Calculated properties

Ba3CaNd8Pd4O20 in Fdd2, spin polarization neglected by r2SCAN => formation enthalpy -2.85 eV per atom
SrOs2B2 in Fddd by PBEsol => formation enthalpy -0.13 eV per atom
RhB in Cmcm by r2SCAN => formation enthalpy -0.34 eV per atom
NaYTiO4 in P-421m by r2SCAN+rVV10 => formation enthalpy -3.31 eV per atom